Simulation summary

Task: estimate the the study of doping limits (r2SCAN+rVV10, against HSE06's band edges) result for Li2ZnSnSe4 (space group I-4, tetragonal).
Answer: p-type doping limit above the VBM 0.59 eV, n-type dopability limit below the conduction-band minimum (CBM) 0.73 eV and doping limit (lesser of n-type and p-type) 0.59 eV

Task: estimate the the study of doping limits (r2SCAN+rVV10, against HSE06's band edges) result for B1 magnesium sulfide.
Answer: p-type doping limit above the VBM -0.09 eV and n-type dopability limit below the conduction-band minimum (CBM) 0.08 eV

Q: What does the study of doping limits (r2SCAN+rVV10, against HSE06's band edges) give for PtCO3 (space group P21/m, monoclinic)?
A: The p-type doping limit above the VBM is -1.48 eV and the n-type dopability limit below the conduction-band minimum (CBM) is 0.86 eV.

Task: estimate the the study of doping limits (r2SCAN, against HSE06's band edges) result for RaSnO3 (space group Pm-3m, cubic).
Answer: p-type doping limit above the VBM 0.92 eV and n-type dopability limit below the conduction-band minimum (CBM) -2.08 eV

Q: What does the study of doping limits (r2SCAN+rVV10, against HSE06's band edges) give for Sn2O3 (space group R-3)?
A: The p-type doping limit above the VBM is 0.38 eV.

Q: What does the study of doping limits (r2SCAN, against HSE06's band edges) give for half-Heusler LiZnAs (space group F-43m)?
A: The p-type doping limit above the VBM is -0.47 eV and the n-type dopability limit below the conduction-band minimum (CBM) is 0.70 eV.

Q: What does the study of doping limits (r2SCAN, against HSE06's band edges) give for wurtzite magnesium telluride (space group P63mc, hexagonal)?
A: The p-type doping limit above the VBM is 0.14 eV and the n-type dopability limit below the conduction-band minimum (CBM) is -0.04 eV.

Q: What does the study of doping limits (r2SCAN+rVV10, against HSE06's band edges) give for Hg2GeTe2Se2 (space group C2)?
A: The p-type doping limit above the VBM is 0.00 eV and the n-type dopability limit below the conduction-band minimum (CBM) is -0.25 eV.